Calculated properties

1. LiNiFeV2O8 (P1): r2SCAN+U E_hull (compound itself excluded from the hull) 17 meV per atom
2. H₂N₂O₆Cl₂ (No. 2): r2SCAN+D4 E_hull (compound itself excluded from the hull) 33 meV per atom
3. AlLi₃S₃ (No. 1): r2SCAN+rVV10 E_hull (compound itself excluded from the hull) 27 meV per atom
4. Pd₂NaH₂ (No. 166): DFT (r2SCAN) E_hull (compound itself excluded from the hull) 36 meV per atom, total DOS at the Fermi energy 0.22 per eV per atom